Within HSE06, Mg₂Sc₆O (Fm3̄m) is found to have a density of states within about 0.2 eV of the Fermi energy of 0.660 states/eV per atom.